When a Ni-on-Hf substitution in HfSiO<sub>4</sub> (space group I4<sub>1</sub>/amd, tetragonal) (charge -1, spin 3/2, about Cs symmetry, nucleus: O with 1 Si at 1.62 Å, 1 Ni at 2.13 Å and 1 Hf at 2.21 Å, 2.13 Å from the atom with the most spin) is calculated with hybrid DFT (HSE06), the isotropic ¹⁷O hyperfine constant A<sub>iso</sub> is -18.1 MHz, the anisotropic part b of the ¹⁷O hyperfine interaction (A∥ = a<sub>iso</sub> + 2b) is -3.66 MHz, the ¹⁷O quadrupole coupling constant is 3.74 MHz, the asymmetry parameter of the electric-field-gradient (EFG) tensor is 0.80, the net spin within the atom's Voronoi cell is 0.053 electrons and the PAW-sphere s spin population of the atom is 0.007 electrons.

When a Pd-on-Zn substitution in wurtzite ZnO (space group P6<sub>3</sub>mc, hexagonal) (charge 0, spin 1, about Cs symmetry, nucleus: O with 3 Zn at 1.93 to 1.97 Å and 1 Pd at 2.13 Å, 2.13 Å from the atom with the most spin, mean of 2 alike) is calculated with DD-PBE0 on HSE06 geometries, the isotropic ¹⁷O hyperfine constant A<sub>iso</sub> is -11.7 MHz, the anisotropic part b of the ¹⁷O hyperfine interaction (A∥ = a<sub>iso</sub> + 2b) is -6.57 MHz, the ¹⁷O quadrupole coupling constant is -0.83 MHz and the net spin within the atom's Voronoi cell is 0.101 electrons.

We ran DD-PBE0 on HSE06 geometries on the Sr–Ge complex (Sr<sub>Zr</sub>–Ge<sub>Zr</sub>) in m-ZrO<sub>2</sub> (charge -1, spin 1/2, about C1 symmetry, nucleus: O with 3 Zr at 2.05 to 2.18 Å, 2.72 Å from the atom with the most spin) (remark: this charge is never the stable one) and found that its isotropic ¹⁷O hyperfine constant A<sub>iso</sub> is -2.48 MHz, its anisotropic part b of the ¹⁷O hyperfine interaction (A∥ = a<sub>iso</sub> + 2b) is -2.65 MHz and its net spin within the atom's Voronoi cell is 0.014 electrons.

We ran PBEsol on HSE06 geometries on Ga on Hf's site next to a vacancy of O in HfZrO4 (space group Pc) (polar orthorhombic phase, Hf and Zr in alternate (001) planes, charge +2, spin 1/2, on the O site with 2 Hf and 1 Zr at a mean 2.11 Å, about C1 symmetry, nucleus: O with 2 Zr at 2.13 to 2.45 Å and 2 Hf at 2.18 to 2.25 Å, 2.79 Å from the atom with the most spin) and found that its isotropic ¹⁷O hyperfine constant A<sub>iso</sub> is -4.72 MHz, its anisotropic part b of the ¹⁷O hyperfine interaction (A∥ = a<sub>iso</sub> + 2b) is -7.75 MHz, its ¹⁷O quadrupole coupling constant is -1.51 MHz and its net spin within the atom's Voronoi cell is 0.047 electrons.

When Ru on Ti's site in rutile TiO2 (space group P42/mnm) (charge +2, spin 1, about C2 symmetry, nucleus: O with 2 Ti at 1.93 Å and 1 Ru at 2.07 Å, 2.07 Å from the atom with the most spin) is calculated with hybrid DFT (HSE06), the isotropic ¹⁷O hyperfine constant A<sub>iso</sub> is 0.36 MHz, the anisotropic part b of the ¹⁷O hyperfine interaction (A∥ = a<sub>iso</sub> + 2b) is -1.41 MHz, the ¹⁷O quadrupole coupling constant is -3.82 MHz, the asymmetry parameter of the electric-field-gradient (EFG) tensor is 0.46, the net spin within the atom's Voronoi cell is 0.018 electrons and the p-orbital spin population in the atom's PAW sphere is 0.009 electrons.

We ran hybrid DFT (HSE06) on Tc on Si's site in α-quartz SiO2 (space group P3221) (charge +1, spin 1, about C2 symmetry, nucleus: O with 2 Si at 1.60 to 1.62 Å, 3.98 Å from the atom with the most spin, mean of 2 alike) and found that its isotropic ¹⁷O hyperfine constant A<sub>iso</sub> is -0.39 MHz, its anisotropic part b of the ¹⁷O hyperfine interaction (A∥ = a<sub>iso</sub> + 2b) is -0.42 MHz, its ¹⁷O quadrupole coupling constant is -5.41 MHz, its asymmetry parameter of the electric-field-gradient (EFG) tensor is 0.25, its net spin within the atom's Voronoi cell is 0.003 electrons and its p-orbital spin population in the atom's PAW sphere is 0.003 electrons.

We ran hybrid DFT (HSE06) on the vacancy–W complex (V<sub>Hf</sub>–W<sub>Hf</sub>) in monoclinic HfO<sub>2</sub> (charge -3, spin 1/2, about C1 symmetry, nucleus: O with 1 W at 1.96 Å and 2 Hf at 2.09 to 2.15 Å, 1.96 Å from the atom with the most spin) and found that its isotropic ¹⁷O hyperfine constant A<sub>iso</sub> is 0.12 MHz, its anisotropic part b of the ¹⁷O hyperfine interaction (A∥ = a<sub>iso</sub> + 2b) is -5.72 MHz, its ¹⁷O quadrupole coupling constant is -2.97 MHz, its asymmetry parameter of the electric-field-gradient (EFG) tensor is 0.77, its net spin within the atom's Voronoi cell is 0.044 electrons and its p-orbital spin population in the atom's PAW sphere is 0.013 electrons.

We ran DD-PBE0 on HSE06 geometries on the Ge–F complex (Ge<sub>Al</sub>–F<sub>O</sub>) in α-Al<sub>2</sub>O<sub>3</sub> (space group R-3c, rhombohedral) (charge -1, spin 1/2, about C1 symmetry, nucleus: O with 3 Al at 1.79 to 1.88 Å, 2.65 Å from the atom with the most spin) (remark: this charge is never the stable one) and found that its isotropic ¹⁷O hyperfine constant A<sub>iso</sub> is -38.3 MHz, its anisotropic part b of the ¹⁷O hyperfine interaction (A∥ = a<sub>iso</sub> + 2b) is -4.93 MHz, its ¹⁷O quadrupole coupling constant is 3.07 MHz and its net spin within the atom's Voronoi cell is 0.044 electrons.

We ran hybrid DFT (HSE06) on the N–Li complex (N<sub>O</sub>–Li<sub>Mg</sub>) in MgO (space group Fm-3m, cubic) (charge +3, spin 1/2, about Cs symmetry, nucleus: O with 1 N at 1.36 Å and 4 Mg at 2.13 to 2.41 Å, 1.36 Å from the atom with the most spin, mean of 2 alike) and found that its isotropic ¹⁷O hyperfine constant A<sub>iso</sub> is -18.6 MHz, its anisotropic part b of the ¹⁷O hyperfine interaction (A∥ = a<sub>iso</sub> + 2b) is -29.8 MHz, its ¹⁷O quadrupole coupling constant is -12.6 MHz, its asymmetry parameter of the electric-field-gradient (EFG) tensor is 0.33, its net spin within the atom's Voronoi cell is 0.157 electrons and its PAW-sphere s spin population of the atom is 0.003 electrons.

When the O–O complex (O<sub>i</sub>–O<sub>i</sub>) in cubic Y<sub>2</sub>O<sub>3</sub> (space group Ia-3, cubic) (charge +1, spin 1/2, about C1 symmetry, nucleus: O with 4 Y at 2.27 to 2.32 Å, 2.68 Å from the atom with the most spin) is calculated with DD-PBE0 on HSE06 geometries, the isotropic ¹⁷O hyperfine constant A<sub>iso</sub> is -2.86 MHz, the anisotropic part b of the ¹⁷O hyperfine interaction (A∥ = a<sub>iso</sub> + 2b) is -4.59 MHz, the ¹⁷O quadrupole coupling constant is -0.79 MHz and the net spin within the atom's Voronoi cell is 0.024 electrons.